Crystal  Case  Method  Remark  Result
amorphous In-Ga-Zn oxide (In:Ga:Zn = 1:2:1)  O atom (bonded to 2 Ga and 1 Zn; 3.46 Å from the defect) at interstitial H (charge +1; as a hydroxyl; nearest metals Ga at 2.4 Å, Ga at 2.5 Å, In at 2.6 Å, Ga at 2.7 Å and In at 3.0 Å)  LAK on r2SCAN geometries  such values missed their lab check; a learned potential made the glass  quadrupole coupling C_Q of ¹⁷O 4.31 MHz
gallium zinc oxide (amorphous, 1 Ga per 5 Zn)  O atom (bonded to 4 Zn; 2.98 Å from the defect) at an O vacancy (charge 0; the missing O was bonded to 4 Zn; nearest metals Zn at 1.5 Å, Zn at 1.5 Å, Zn at 1.9 Å, Zn at 2.4 Å and Zn at 3.4 Å)  LAK on r2SCAN geometries  such values missed their lab check; a learned potential made the glass  quadrupole coupling C_Q of ¹⁷O -1.79 MHz
amorphous Ga-Zn oxide (Ga:Zn = 1:1)  O atom (bonded to 2 Ga and 1 Zn at 1.81 to 1.97 Å), defect-free, quenched sample 3  r2SCAN with semicore states  such values missed their lab check; a learned potential made the glass  quadrupole coupling C_Q of ¹⁷O 5.44 MHz
am-In<sub>2</sub>O<sub>3</sub>  O atom (bonded to 3 In; 3.61 Å from the defect) at an O vacancy with one H 2.5 Å away (charge -1; as H on metal; the missing O was bonded to 3 In; the metals nearest to the vacant site are In at 1.7 Å, In at 2.0 Å, In at 2.5 Å, In at 3.3 Å and In at 4.0 Å)  r²SCAN  such values missed their lab check; a learned potential made the glass; it may ionize in a larger cell; metals trap two of the electrons, and in HSE06 such forms are almost never as stable as charge +1  quadrupole coupling C_Q of ¹⁷O 3.46 MHz; field-gradient asymmetry η 0.45